Compound & Space group & Case & Theory & Remark & Result \\
\hline
a Si dangling bond (backed by two Si and one O) near the interface of Al-doped HfO2/SiO2 on Si(001) & - & 0.4 Å into the Si from interface 4, the lower (001) face of Si against SiO2, total charge 0, reaction: Si• + H2 → Si-H + H & r2SCAN+rVV10 & one path at one site in one model; the released atom ends up bonded, not free; an end point may not be fully relaxed; more than one step, with one saddle converged; the same calculation in HSE06 missed its lab check & E$_{TS}$ − E(DB⁰) − E(H$_2$, gas) 0.85 eV \\
amorphous mixed oxide of indium, gallium and zinc in the atomic proportions 2:3:1 & - & In atom (bonded to 6 O at 2.10 to 2.47 Å), pristine, quenched model 3 & LAK on r2SCAN geometries & such values missed their lab check, which had only other elements; a learned potential made the glass; the sign means little, as η is near 1 & ¹¹⁵In nuclear quadrupole coupling constant (C_Q) -286 MHz \\
baddeleyite-type HfO$_2$ & - & pair made of a H interstitial defect and an In-for-Hf substitution (H$_\text{i}$–In$_\text{Hf}$), total magnetic moment 0 μB for q = 0 and 1 μB for q = -1 & r2SCAN & one charge is never the lowest (negative U); one charge would lose its carrier to a band; from an extrapolated curve; such values missed their lab check & Franck–Condon relaxation energy in charge state -1 after a vertical transition from charge state 0 0.65 eV; S$_{HR}$ in charge state -1, from the geometry of charge state 0 19 \\
Cl/Ru(10$\bar{1}$0) (single adatom) & - & - & PBEsol & - & shortest distance to an Ru atom at the most stable adsorption site 2.36 Å; perpendicular height over the clean surface's highest atom, in the most favorable site 2.02 Å; Bader charge q in the most favorable site -0.43 e; magnitude of the Hirshfeld atomic spin population N↑ − N↓ of the adatom at the minimum-energy site 0.00 μ_B \\
C & Fd-3m & Be on C's site next to a vacancy of C, net spin 1 μB at charge +1 and 0 μB at charge 0 & r2SCAN & one charge would lose its carrier to a band; such values missed their lab check & Franck–Condon relaxation energy in charge state +1 after a vertical transition from charge state 0 0.11 eV; S$_{HR}$ in charge state +1, from the geometry of charge state 0 1.4; effective phonon energy ħΩ in charge state +1, along the +1/0 configuration coordinate 79 meV; Franck–Condon relaxation energy in charge state 0 after a vertical transition from charge state +1 0.14 eV; S$_{HR}$ in charge state 0, from the geometry of charge state +1 1.8; effective phonon energy ħΩ in charge state 0, along the +1/0 configuration coordinate 81 meV \\
fluorinated hexagonal wurtzite (P6_3mc) ZnO(10$\bar{1}$0) with 11.9 F/nm² & - & ligand transfer F* + SiI(CH3)3 → I* + SiF(CH3)3, which hands I to a top Zn atom (originally bonded to 4 F and 1 O), in-plane supercell area: 1.34 nm2 & ωB97M-V//r2SCAN+rVV10 & not checked against measurements; the surface is metastable, as it has a lower form & energy of the lowest-energy bound state located relative to the separated reactants -2.11 eV; reaction energy from the most strongly bound state found to the separated products 0.80 eV \\
SnF$_4$(001) & - & reaction Sn(C2H5)* + F* + Zn(C2H5)2(g) → Sn(C2H5)2* + ZnF(C2H5)(g) at a top Sn atom (originally bonded to 6 F), in-plane supercell area: 1.65 nm2 & HSE06-D3(BJ)//r2SCAN+rVV10 & not checked against measurements; a state may be metastable & reaction energy ΔE for taking up the ligand 0.56 eV \\
4H-SiC & P6$_3$mc & pair made of a vacant Si site and an Al-for-Si substitution (VSi–AlSi), one Si(h) and one Si(k) site, total magnetic moment 1 μB in charge state 0 and 2 μB in charge state -1, metastable configuration for charge 0 & HISS & the same atoms are lower as another defect; may be a broken-symmetry spin state; the spin is unsure; the pair isn't bound at some charges & configuration coordinate displacement ΔQ for the 0/-1 transition 1.02 amu^½ Å; maximum atomic displacement between charge states 0 and -1 0.20 Å \\